First-principles data

| compound | space group | method | volume [Å³ per atom] |
|---|---|---|---|
| hexagonal LaH2F | #186 | DFT-r2SCAN | 13 |
| rhombohedral Ge6SnTe8 | #148 | rev-vdW-DF2 | 30 |
| rhombohedral La4Hf3O12 | #148 | DFT-PBEsol | 13 |
| Cu2Ni3Sn2 | Cm | DFT-r2SCAN | 15 |